DFT results

We ran r2SCAN meta-GGA on an O atom (bonded to 1 In and 2 Ga at 1.82 to 2.16 Å) in amorphous InGaZnO<sub>4</sub> (melt-quench model no. 7, without defects) (remark: such values missed their lab check; a learned potential made the glass) and found that its C_Q(¹⁷O) is 5.16 MHz and its electric-field-gradient (EFG) asymmetry η is 0.38.